First-principles data

CsZnAs (C2/m, no. 12), at a pressure of 1 GPa by r2SCAN meta-GGA => softest optical mode frequency at q = 0 (negative if unstable) 37.52 1/cm, average electronic part of the relative permittivity 6.469, directionally averaged long-wavelength refractive index 2.543
RbYSnBr6 (P312, no. 149) by MACE-MPA-0 (machine-learned potential) => softest optical mode frequency at q = 0 (negative if unstable) 21.56 1/cm
HfZrSnS6 (R3, no. 146), at a pressure of 2 GPa by r2SCAN+D3(BJ) => softest optical mode frequency at q = 0 (negative if unstable) 52.25 1/cm
Tl2MgF4 (I4/mmm, no. 139) by PET-MAD-S 1.6 (machine-learned potential) => softest optical mode frequency at q = 0 (negative if unstable) 36.92 1/cm
LiIr2 (Fd-3m, no. 227) by MACE-MPA-0 (machine-learned potential) => softest optical mode frequency at q = 0 (negative if unstable) -42.99 1/cm
Ag2ScGaSe4 (I-4, no. 82) by HSE06 hybrid DFT => softest optical mode frequency at q = 0 (negative if unstable) 30.07 1/cm
Ba2MgSeO6 (Fm-3m, no. 225) by GGA-PBEsol => softest optical mode frequency at q = 0 (negative if unstable) 134.6 1/cm, optical anisotropy Δn (ne − no) 0.000
NiCu3Mg2 (P-3m1) by PET-OMat-S (machine-learned potential) => softest optical mode frequency at q = 0 (negative if unstable) 50.24 1/cm